{"formula": "Ca2Ni15Al2", "sg": "R-3m", "xc": "r²SCAN", "m(Ca) [Bohr magnetons]": -0.04, "m(Al) [Bohr magnetons]": -0.03}
{"formula": "monoclinic K3PaGe2Se6", "sg": "C2/m", "xc": "r2SCAN+rVV10", "electron effective mass mn* (density of states) [mₑ]": 21, "effective conduction band density of states (300 K) [cm⁻³]": 2.3e+21, "energy separation to the next conduction band [eV]": 0.07, "hole effective mass mp* [mₑ]": 1.1, "density-of-states mass md* for holes [mₑ]": 2.7, "effective density of states in the valence band at 300 K [cm⁻³]": 1.1e+20}
{"formula": "tetragonal intermetallic CrPt6Au", "sg": "P4/mmm", "xc": "r²SCAN", "bulk modulus B0 [GPa]": 236}
{"formula": "monoclinic copper tin fluoride (Cu2SnF8)", "sg": "C2/m", "xc": "r2SCAN shifted to the HSE06 gap", "long-wavelength refractive index": 1.52, "ion-clamped dielectric constant": 2.30, "index of refraction at 589 nm": 1.53, "double refraction at long wavelengths": 0.034, "double refraction for 589 nm light": 0.029, "Abbe number Vd": 46}
{"formula": "monoclinic plutonium hafnium bromide (PuHfBr6)", "sg": "C2/m", "xc": "r2SCAN+rVV10", "computed Eg^dir [eV]": 0.16, "computed band gap in the presence of spin-orbit coupling [eV]": 0.26}
{"formula": "CaBi2O6", "sg": "P-31m", "xc": "r²SCAN", "average electron effective mass [mₑ]": 0.40}
{"formula": "tetragonal yttrium cobalt iridium silicide (Y2CoIr3Si4)", "sg": "P-4m2", "xc": "r²SCAN", "intensity reflection coefficient at 450 nm [%]": 47, "intensity reflection coefficient at 550 nm [%]": 52, "intensity reflection coefficient at 633 nm [%]": 56, "intensity reflection coefficient at 650 nm [%]": 56}
{"formula": "rhombohedral Cu6Zn3As4S12", "sg": "R3", "xc": "r²SCAN", "pressure coefficient of the band gap dE_g/dP [meV/GPa]": 17.9, "computed hydrostatic deformation potential of the gap (dE_g/dlnV) [eV]": -1.24, "computed V(∂Eg^dir/∂V) [eV]": -3.46, "K [GPa]": 69.2}
{"formula": "orthorhombic intermetallic Fe2Rh3Pt3", "sg": "Pmmm", "xc": "r²SCAN", "density of states at the Fermi energy including spin-orbit interaction [per eV per atom]": 0.58, "binding energy per atom relative to free atoms (SOC included) [eV per atom]": 5.29}
{"formula": "hexagonal intermetallic Fe3GaSn2", "sg": "P6/mmm", "xc": "r²SCAN", "Fe-3d N(EF) per eV per Fe atom": 0.45, "Ga-4s N(EF) per eV per Ga atom": 0.003, "Ga-4p N(EF) per eV per Ga atom": 0.18, "Sn-5s N(EF) per eV per Sn atom": 0.015, "Sn-5p N(EF) per eV per Sn atom": 0.11}
{"formula": "orthorhombic GdCdTiSbO7", "sg": "Imma", "case": "Mössbauer hyperfine parameters of 155Gd", "xc": "r²SCAN", "gadolinium isomer shift δIS (rel. to source in SmPd3 matrix) [mm/s]": 0.59, "eQV_zz(Gd) [mm/s]": -11.05, "Gd-site Vzz [×10²¹ V/m²]": -25.1, "asymmetry parameter η of the Gd EFG tensor": 0.40}
{"formula": "tetragonal cesium sodium oxide (CsNaO)", "sg": "P4/nmm", "xc": "r2SCAN+rVV10 shifted to the HSE06 gap", "long-wavelength refractive index": 1.89, "ion-clamped dielectric constant": 3.57, "index of refraction at 589 nm": 1.96, "double refraction at long wavelengths": 0.013, "double refraction for 589 nm light": 0.013, "Abbe number Vd": 17}